Computed values

r2SCAN+rVV10 gives a surface O atom (bonded to 3 Al; accepting an H bond from O; 2.9 Å below the adsorbate-free surface's top heavy atom) beside intact adsorbed WF6 on amorphous Al2O3 with 7.2 OH per nm² (coverage 0.90 per nm²) (remark: one small patch, and a learned potential made the glass; the surface is metastable, as it has a lower form; a bond of the surface opens) a smallest bonded O–Al distance of 1.78 Å, a longest O–Al bond length of 1.91 Å and a H···A hydrogen-bond length (accepted from O) of 1.64 Å.